Relaxed structures from a DFT study of the aqueous oxidation of the Ge-H bond of Ge(GeH3)(OH)2-H (a cluster model of germanium) by H2O2; 3 further explicit waters

They can include metastable forms and fragments. Learned potentials proposed many of the starting structures.

An intermediate (2 Ge, 14 H and 7 O atoms, singlet), relaxed in B3LYP-D4 in a continuum of water:
23
pbc="F F F"
O 2.305 0.276 -0.621
Ge 0.491 0.573 -1.208
O 0.285 -1.303 -1.299
Ge 0.141 2.124 0.666
H 0.729 1.06 -2.652
O -1.573 0.611 -1.363
O -2.09 -0.362 -2.32
O -0.128 -1.99 1.056
O 2.087 -0.892 1.793
O -2.279 -0.54 0.996
H 2.776 -0.335 -1.209
H -0.546 -1.463 -1.789
H -1.201 2.876 0.566
H 0.181 1.384 2.016
H 1.28 3.165 0.656
H 2.245 -0.43 0.917
H -2.01 0.105 -3.171
H 0.058 -1.808 0.024
H -0.954 -1.415 1.215
H 0.683 -1.55 1.499
H 2.007 -0.179 2.444
H -2.091 -0.074 0.133
H -2.396 0.167 1.65

An intermediate (2 Ge, 14 H and 7 O atoms, singlet), relaxed in B3LYP-D4 in a continuum of water:
23
pbc="F F F"
O -0.53 -0.151 -1.267
Ge -1.282 1.119 -0.121
O -2.225 2 -1.51
Ge 0.185 2.994 0.387
H -2.496 0.601 0.677
O 0.967 -0.416 1.648
O -0.459 -0.089 1.494
O 0.885 -2.908 1.48
O -0.605 -2.821 -0.735
O 2.049 0.004 -0.601
H -0.799 0.058 -2.176
H -3.053 1.54 -1.718
H 0.882 3.46 -0.907
H -0.654 4.167 0.935
H 1.255 2.619 1.427
H 1.457 -0.164 0.76
H 0.966 -1.473 1.652
H 0.372 -3.32 2.193
H -0.598 -1.854 -0.955
H 0.318 -2.979 0.658
H -0.205 -3.26 -1.5
H 2.395 0.899 -0.745
H 1.175 -0.028 -1.075
